DFT results

When trigonal AgRbGeF₆ [P3m1, no. 156] (+1.6% uniaxial strain along [0001], other dimensions held) is calculated with PBE, the mean distance to the nearest neighbour is 2.031 Å, the shortest distance from Ge to its first shell of neighbours is 1.831 Å and the longest distance from Ge to its first shell of neighbours is 1.846 Å. We ran PBEsol on Hf3Zr2N5 [I4/mmm] (+2.25% shear strain between [100] and [001]) and found that its mean distance to the nearest neighbour is 2.240 Å, its shortest distance from Hf to its first shell of neighbours is 2.227 Å and its longest distance from Hf to its first shell of neighbours is 2.257 Å. We ran PBEsol on hexagonal Hf₃Si₃N₈ [P6̄, no. 174] (on the lattice of Ge3Si3N8) and found that its mean distance to the nearest neighbour is 1.784 Å and its mean distance from the Hf site to its 4 nearest neighbours is 2.017 Å. When hexagonal VCrS₄ [P6̄m2, no. 187] (+4.5% shear strain between [11-20] and [0001]) is calculated with PBE+D3(BJ), the mean distance to the nearest neighbour is 2.307 Å, the shortest distance from Cr to its first shell of neighbours is 2.291 Å and the longest distance from Cr to its first shell of neighbours is 2.295 Å.